## clean Au(111), ordered monolayer of the thiol C12H10S (R-SH → RS* + ½ H2, R = biphenyl-4-yl), packing density 4.58 molecules/nm², 2 per supercell
BEEF-vdW on rev-vdW-DF2 geometries results
remark: not checked against measurements; without the metal adatoms that real thiolates bind; without the herringbone reconstruction
energy change per molecule on reaction of the gas with the uncoated surface (negative if energy is released): -0.29 eV

## clean W(110), ordered monolayer of the phosphonic acid C2H7O3P (R-PO(OH)2 → RPO3H* + ½ H2, R = ethyl), packing density 3.54 molecules/nm², 1 per supercell
r2SCAN+rVV10 on rev-vdW-DF2 geometries results
remark: not checked against measurements
energy change per molecule on reaction of the gas with the uncoated surface (negative if energy is released): -3.03 eV
WF of the uncoated surface: 5.01 eV

## unfunctionalized TiN(100), ordered monolayer of the phosphonic acid C12H27O3P (R-PO(OH)2 → RPO3* + H2, R = dodecyl), packing density 3.74 molecules/nm², 1 per supercell
optB88-vdW on rev-vdW-DF2 geometries results
remark: not checked against measurements
energy change per molecule on reaction of the gas with the uncoated surface (negative if energy is released): -4.26 eV

## clean Cu(100), ordered monolayer of the alkyne C14H26 (R-C≡CH → RCC* + ½ H2, R = dodecyl), packing density 3.94 molecules/nm², 1 per supercell
BEEF-vdW on rev-vdW-DF2 geometries results
remark: not checked against measurements
energy change per molecule on reaction of the gas with the uncoated surface (negative if energy is released): -1.26 eV
WF of the uncoated surface: 4.77 eV

## bare Cu2O(111), ordered monolayer of the carboxylic acid C7H5F9O2 (R-COOH → RCOO* + H*, R = 1H,1H,2H,2H-perfluorohexyl, H* on a surface anion), 1.61 molecules per nm², 1 per cell
r2SCAN+rVV10 on rev-vdW-DF2 geometries results
remark: not checked against measurements; a non-stoichiometric surface may be more stable; includes a rearrangement of the surface
energy change per molecule on reaction of the gas with the uncoated surface (negative if energy is released): -2.27 eV

## bare Ru(0001), ordered monolayer of the thiol C11H22S (R-SH → RS* + ½ H2, R = undec-10-enyl), 3.97 molecules per nm², 1 per cell
r2SCAN+rVV10 on rev-vdW-DF2 geometries results
remark: not checked against measurements
energy change per molecule on reaction of the gas with the uncoated surface (negative if energy is released): -3.22 eV
WF of the uncoated surface: 5.17 eV

## pristine (101) face of TiO2 in the anatase structure, ordered monolayer of the sulfonic acid C8H18O3S (R-SO3H → RSO3* + H*, R = octyl, H* on a surface anion), packing density 5.17 molecules/nm², 2 per supercell
BEEF-vdW on rev-vdW-DF2 geometries results
remark: not checked against measurements
energy change per molecule on reaction of the gas with the uncoated surface (negative if energy is released): -1.43 eV

## bare Pt(111), ordered monolayer of the thiol C6H6S (R-SH → RS* + ½ H2, R = phenyl), 4.28 molecules per nm², 2 per cell
BEEF-vdW on rev-vdW-DF2 geometries results
remark: not checked against measurements
energy change per molecule on reaction of the gas with the uncoated surface (negative if energy is released): -1.05 eV
WF of the uncoated surface: 5.92 eV